Simulation summary

At the rev-vdW-DF2 level, the band of the O-H stretch of weakly hydrogen-bonded OH bonded to Ga (one mode per cell) at the reacting site before the step O-H* + MoO2Cl2 → O-MoO2Cl* + HCl on amorphous InGaZnO4 with a surface OH density of 6.9 nm⁻² (1.2 nm² surface cell) (remark: one small patch, and a learned potential made the glass) shows a mean bond length ⟨r⟩ of the stretching bonds of 0.974 Å.

At the r2SCAN+rVV10 level, the band of the C-H stretch of CH bonded to two C and Ir (mixed with the antisymmetric C-H stretch of CH2 bonded to two C; 5 modes per cell) at the reacting site after the step O-H* + Ir(EtCp)(cod) → O-Ir(cod)* + EtCpH (cod = 1,5-cyclooctadiene) on α-cristobalite SiO2(101) with 4.9 single silanols per nm² (1.6 nm² cell) (remark: the product may have lower forms) shows a mean bond length ⟨r⟩ of the stretching bonds of 1.093 Å, a Cartesian IFC between the bonded atoms in the bond direction of 30.1 eV/Å² and a proportion of the band due to the named motion of 62 %.

At the rev-vdW-DF2 level, the band of the symmetric C-H stretch of CH2 bonded to C and Si (one mode per cell) at the reacting site after the step O-H* + Si(nPr)Cl3 → O-Si(nPr)Cl2* + HCl on hydroxylated monoclinic HfO2(-111) slab carrying 2.3 bridging and 2.3 terminal OH groups per square nanometer (1.3 nm² surface cell) (remark: the product may have lower forms) shows a mean bond length ⟨r⟩ of the stretching bonds of 1.106 Å.

At the PBEsol level, the band of the antisymmetric Ge-H stretch of GeH2 bonded to Ge (mixed with the antisymmetric Ge-H stretch of GeH2 bonded to two Ge; one mode per cell) at the reacting site after the step Ge2H6(g) → Ge2H5* + H* (at the two atoms of one dimer (bare Ge and bare Ge)) on clean Si(001)-2×1 (2.4 nm² cell) (remark: the product may have lower forms) shows a mean bond length ⟨r⟩ of the stretching bonds of 1.542 Å.

At the PBEsol level, the band of the Mo-Cl stretch of Cl bonded to Cu and Mo (one mode per cell) at the reacting site after the step MoO2Cl2 → MoO2Cl* + Cl* on pristine Cu(110) (1.1 nm² surface cell) (remark: the product may have lower forms) shows a mean bond length ⟨r⟩ of the stretching bonds of 2.340 Å.

At the PBEsol level, the band of the antisymmetric Si-C stretch of CH3 bonded to Si (mixed with the rock of CH3 bonded to Si; one mode per cell) at the reacting site after the step S-H* + SiMe3(NMe2) → S-SiMe3* + HNMe2 on zinc-blende ZnS(110) slab bearing two intact H2S, one SH and one H for every three surface Zn atoms (1.2 nm² surface cell) (remark: the product may have lower forms) shows a mean bond length ⟨r⟩ of the stretching bonds of 1.861 Å.

According to PBEsol, the band of the Ge-H stretch of GeH bonded to Ge and two Si (one mode per cell) at the reacting site after the step O-H* + MoO2Cl2 → O-MoO2Cl* + HCl on Si0.5Ge0.5(100) with OH at each dimer's Si site and H at its Ge site, arranged on alternate sides of the dimer row (1.2 nm² surface cell) (remark: one random arrangement of the alloy; the product may have lower forms) has a mean bond length ⟨r⟩ of the stretching bonds of 1.545 Å.

At the PBEsol level, the band of the antisymmetric Si-C stretch of CH3 bonded to Si (mixed with the rock of CH3 bonded to Si; 2 modes per cell) at the reacting site before the step Cl* + SiMe3* → SiMe3Cl (earlier: SiMe3Cl dissociates at its bond to Cl) on pristine Ir(111) (1.0 nm² surface cell) shows a mean bond length ⟨r⟩ of the stretching bonds of 1.883 Å.

According to r2SCAN+rVV10, the band of the O-H stretch of hydrogen-bonded OH bonded to Si (the 3rd highest in wavenumber of 3 such; one mode per cell) at the reacting site after the step O-H* + HfCl4 → O-HfCl3* + HCl on fully OH-covered Si-face 4H-SiC(0001) surface (one OH on each surface Si) (1.0 nm² surface cell) (remark: an idealized termination; the product may have lower forms) has a mean bond length ⟨r⟩ of the stretching bonds of 0.978 Å, a Cartesian IFC between the bonded atoms in the bond direction of 40.6 eV/Å² and a H-bond length d(H···Cl) of 2.09 Å.

According to PBEsol, the band of the antisymmetric C-H stretch of CH3 bonded to Si (the lower in wavenumber of 2 such; 2 modes per cell) at the reacting site after the step O-H* + O-SiMe2(NMe2)* → (O)2SiMe2* + HNMe2 (earlier: SiMe2(NMe2)2 binds at O-H and loses NMe2 as HNMe2) on hydroxylated α-Al2O3(0001), with 15.3 bridging OH per nm² (1.4 nm² cell) (remark: the product may have lower forms) has a mean bond length ⟨r⟩ of the stretching bonds of 1.105 Å.

According to rev-vdW-DF2, the band of the Hf-Cl stretch of Cl bonded to Hf (mixed with the In-O stretch of O bonded to Hf and two In; the higher in wavenumber of 2 such; one mode per cell) at the reacting site after the step HfCl4 → HfCl3* + Cl* on bare bixbyite In2O3(111) (1.8 nm² surface cell) (remark: the product may have lower forms) has a mean bond length ⟨r⟩ of the stretching bonds of 2.322 Å.

At the r2SCAN+rVV10 level, the band of the Si-N stretch of NH2 bonded to Si (mixed with the motion of the slab's own bonds; the higher in wavenumber of 2 such; 2 modes per cell) at the reacting site after the step N-H* + SiMe3(NMe2) → N-SiMe3* + HNMe2 on amorphous Si3N4 with 4.3 NH2 and 4.3 NH per nm² (1.2 nm² cell) (remark: one small patch, and a learned potential made the glass; the product may have lower forms) shows a mean bond length ⟨r⟩ of the stretching bonds of 1.719 Å, a Cartesian IFC between the bonded atoms in the bond direction of 21.2 eV/Å² and a proportion of the band due to the named motion of 63 %.

According to r2SCAN+rVV10, the band of the W-O stretch of O bonded to Ru and W (one mode per cell) at the reacting site after the step WF6 → WF5* + F* on p(2×2)-O on Ru(0001) at a quarter monolayer in hcp hollows (1.0 nm² surface cell) (remark: the product may have lower forms) has a mean bond length ⟨r⟩ of the stretching bonds of 1.768 Å and a Cartesian IFC between the bonded atoms in the bond direction of 33.0 eV/Å².

At the PBEsol level, the band of the Ge-H stretch of GeH bonded to three Ge (the higher in wavenumber of 2 such; 2 modes per cell) at the reacting site after the step Ge-H* + SiMe3(NMe2) → Ge-SiMe3* + HNMe2 on H-terminated Ge(111) (one H per surface Ge atom) (1.2 nm² surface cell) (remark: the product may have lower forms) shows a mean bond length ⟨r⟩ of the stretching bonds of 1.552 Å.

According to r2SCAN+rVV10, the band of the Si-Si stretch of SiH bonded to two Cl and Si (mixed with the symmetric Si-Cl stretch of Cl bonded to Si; motion of the slab's own bonds; one mode per cell) at the reacting site after the step SiH2Cl2(g) → SiHCl2* + H* (at the two atoms of one dimer (bare Si and bare Si)) on clean 2×1-reconstructed Si0.75Ge0.25(001) surface (2.4 nm² surface cell) (remark: the product may have lower forms) has a mean bond length ⟨r⟩ of the stretching bonds of 2.319 Å, a Cartesian IFC between the bonded atoms in the bond direction of 9.9 eV/Å² and a proportion of the band due to the named motion of 33 %.

At the rev-vdW-DF2 level, the band of the antisymmetric N-C stretch of CH3 bonded to N (mixed with the rock of CH3 bonded to N; the higher in wavenumber of 2 such; one mode per cell) at the reacting site before the step SiMe3* → SiMe2* + Me* (earlier: SiMe3(NMe2) dissociates at its bond to NMe2) on pristine Al(111) (1.1 nm² surface cell) shows a mean bond length ⟨r⟩ of the stretching bonds of 1.478 Å.

At the PBEsol level, the band of the antisymmetric Mo-O stretch of O bonded to three Mo and Si (the lower in wavenumber of 2 such; one mode per cell) at the reacting site after the step SiMe3(NMe2) → SiMe3* + NMe2* on Mo(110), with half a layer of O in threefold hollows (2×1) (1.1 nm² cell) (remark: the product may have lower forms) shows a mean bond length ⟨r⟩ of the stretching bonds of 2.233 Å.